Simulation summary

At the DFT (r2SCAN) level, a S atom occupying an O lattice site (SO) in ordered Hf0.5Zr0.5O2 (Pc) (atomically ordered alloy, global-minimum geometry for each charge state q) (remark: its two charges lie on unlike sites or axes; one charge would lose its carrier to a band; not checked against measurements) shows a transition level above valence band (0/-1) of 4.49 eV, a pressure coefficient of the transition level's height above the valence band (0/-1) of 14 meV/GPa and a pressure coefficient of the transition level's depth below the conduction band (0/-1) of -1 meV/GPa.
According to transition-state theory on ωB97M-V//r2SCAN+rVV10 with a CCSD(T) cluster correction, the reaction O-H* + SiHCl3 → O-SiHCl2* + HCl (first ligand exchange) on alpha-cristobalite SiO2 (101) surface, single silanol coverage 4.9 /nm² (in-plane supercell area 1.63 nm²) (remark: r2SCAN+rVV10 missed its lab check on barriers) has a log10 of the rate constant of crossing the barrier in s⁻¹ (from the adsorbed state, 300 °C) of 4.0 and a log10 of the rate constant of crossing the barrier in s⁻¹ (from the adsorbed state, 400 °C) of 5.1.
According to RPBE//r2SCAN+rVV10, the reaction Hf* + 4 F* + 4 HCl(g) → Hf vacancy + HfCl4(g) + 4 HF(g) at a top Hf atom (originally bonded to 6 F) on HfOF2 in the amorphous phase (1.39 nm² slab cell) (remark: r2SCAN+rVV10 missed its lab check on which materials etch; one site of one small amorphous model) has an overall reaction energy per atom removed of 1.66 eV.
At the DFT (r2SCAN) level, self-trapped holes (a peroxide at charge +2) in amorphous InGaZnO4 of low density (5.53 g/cm³) (on atoms within a few Å of an O site at the top of the valence band, originally bonded to Ga at 1.83 Å, Zn at 1.90 Å, Zn at 1.91 Å) (remark: a learned potential made the glass; not checked against measurements, and a related check on crystals missed; a single hole may be bound too weakly; one site in one model; the holes would rather be in the valence band) shows a transition level below conduction band (+2/+1) of 2.07 eV and a transition level above valence band (+2/+1) of -0.55 eV.
According to r2SCAN-D4//ωB97X-D3(BJ), dissociative electron attachment to gas-phase AlCl2(NSi2H6) producing AlCl2⁻ and NSi2H6 (remark: not checked against measurements) has a thermochemical threshold energy at 0 K of 2.39 eV.
At the optB88-vdW//r2SCAN+rVV10 level, tetrakis(dimethylamido)hafnium adsorbed on a full inhibitor layer of CF3COOH (bound by CF3COOH → C2O2F3* + ½ H2; 6.3 per nm²) on clean ruthenium (0001) surface (in-plane cell area 1.57 nm²) (remark: not checked against measurements; the adsorbed precursor is ionized, so this holds only at about one per cell) shows a molecular adsorption energy (negative if bound) of -1.18 eV.
At the transition-state theory with Eckart tunneling on PW6B95-D3(BJ)//ωB97X-D3(BJ) level, the gas-phase abstraction TiCpCl3 + H → TiCpCl2 + HCl (remark: not checked against measurements) shows a log10 of the rate constant in cm³ molecule⁻¹ s⁻¹ (100 °C, high-pressure limit) of -13.1, a log10 of the rate constant in cm³ molecule⁻¹ s⁻¹ (200 °C, high-pressure limit) of -12.7, a log10 of the rate constant in cm³ molecule⁻¹ s⁻¹ (300 °C, high-pressure limit) of -12.4 and a log10 of the rate constant in cm³ molecule⁻¹ s⁻¹ (400 °C, high-pressure limit) of -12.1.
According to r2SCAN+rVV10, the reaction TiCl4 → TiCl3* + Cl* on amorphous Al2O3 with 7.2×10¹⁴ OH/cm² (in-plane cell area 1.11 nm²) (remark: one patch of a glass that a learned potential made; other bonds change too; the slab has a lower form) has a length of the new Ti-O bond in the product of 2.27 Å and a length of the new Cl-Al bond in the product of 2.15 Å.
At the HSE06+rVV10 on r2SCAN+rVV10 geometries level, one Sb atom on unsupported monolayer h-BN with a four-atom pore (one B and its three neighbours missing) (remark: not checked against measurements) shows a barrier to pass through the sheet from where it lands of 2.59 eV.
At the DFT (r2SCAN) level, a free-standing 1.95 nm thick (001) film of MoSi2 (I4/mmm) (15 atomic layers, both faces Si-terminated and cut 1.29 Å above the next Mo layer) shows a relaxed interlayer spacing (layers 1 and 2 from the top) of 1.220 Å, a relaxed interlayer spacing (layers 2 and 3 from the top) of 1.275 Å and a relaxed interlayer spacing (layers 3 and 4 from the top) of 1.299 Å.
At the transition-state theory on optB88-vdW//r2SCAN+rVV10 level, the reaction EtOH → OEt* + H* (by O-H scission; EtOH = ethanol) on amorphous WO3 with 4.1 OH per nm² (a model of tungsten's native oxide) (1.46 nm² cell, gas at 10 Pa) (remark: r2SCAN+rVV10 missed its lab check on sticking probabilities; one patch of a glass that a learned potential made; the product can fall back, so it assumes a further step that takes 1 s; with estimated vibrations) shows a log10 of the net rate per site in s⁻¹, ignoring competing reactions (150 °C) of -4.8, a log10 of the net rate per site in s⁻¹, ignoring competing reactions (250 °C) of -6.5, a log10 of the net rate per site in s⁻¹, ignoring competing reactions (350 °C) of -7.6 and a log10 of the net rate per site in s⁻¹, ignoring competing reactions (450 °C) of -8.4.
At the RPBE level, a Cu self-adatom on Cu(100) with 25 at.% Pt in the outermost layer (remark: not checked against measurements; the added element's arrangement is assumed) shows a hopping diffusion barrier in the easiest direction of 0.563 eV and a barrier for exchange with a surface atom of 1.041 eV.